Simulation summary

1. Nb4Ru5Ir [P-1], neutral Nb vacancy (9-fold site), 30-atom cell, from the pure elements: PET-OMAD-S (machine-learned potential) formation energy 3.14 eV
2. Cu2ZnSiS2Te2 [Fmm2, No. 42]: hybrid DFT (HSE06) median energy of the optical transitions 5.368 eV
3. Ti2C [Pnma, No. 62], (100) surface plane, 19.8 Å thin film: DFT (PBEsol) density of states within about 0.2 eV of the Fermi level 0.777 states/eV per atom
4. Sc6PtP2Se3 [P-1], neutral Se vacancy (site 2 of 2), 36-atom cell: rev-vdW-DF2 density of states within about 0.4 eV of the Fermi level 0.565 states/eV per atom
5. Cu5Se2O [P21/m]: DFT (PBEsol) density of states within about 0.4 eV of the Fermi level 0.381 states/eV per atom
6. K2Pd3Se4 [Fmmm, No. 69]: DFT (PBEsol) hole mass (harmonic mean over directions) 0.674 m_e, shear modulus (Hill average) 8.25 GPa, Young's modulus (Hill average) 22.05 GPa, Poisson's ratio (Hill average) 0.337, longitudinal speed of sound in a polycrystal 2.521 km/s
7. BeZn6S4Te3 [Cm, No. 8], Cu substitutional on Zn (Cu_Zn) (site 3 of 6), substitution level 1/12: M05-2X theoretical widest gap near the Fermi level 2.204 eV, theoretical gap between filled and empty levels 0.000 eV
8. Rb2FeSe2O6 [R-3m], neutral Fe-on-Se antisite, 44-atom cell, from the pure elements: DFT (PBEsol) formation energy -0.55 eV
9. NbMn2 [P6_3/mmc, No. 194]: DFT (PBEsol) volume 12.7 Å³/atom
10. Ta3MoSi2C6 [P3m1, No. 156], neutral vacant Ta site (Va_Ta) (site 1 of 3), 48-site supercell: hybrid DFT (HSE06) density of states within about 0.4 eV of the Fermi level 0.317 states/eV per atom
11. NaGaAs [C2/m], (001) surface, 21.3 Å film: rVV10 electron affinity 2.93 eV
12. Pt4S3Se5, Sb substituting for Pt (site 3 of 4) in a sheet, 1 in 12: DFT (r2SCAN) (remark: doubtful) work function 4.50 eV
13. ZrS [P4/nmm, No. 129], Mg substitutional on Zr (Mg_Zr), 5% Mg doping: BEEF-vdW density of states within about 0.4 eV of the Fermi level 0.569 states/eV per atom
14. HfVSnS6 [Cm, No. 8], sheet, 2L: r2SCAN+D3(BJ) ionization energy 6.42 eV
15. AuBiO2 [C2/m, No. 12], neutral antisite Bi on the Au sublattice (Bi_Au) (site 2 of 2), 32-site supercell: r2SCAN+D3(BJ)-ATM net spin moment of the cell 1.999 μB
16. Ti3Ru4Al [I4/mmm, No. 139]: DFT (PBEsol) theoretical band gap 0.00 eV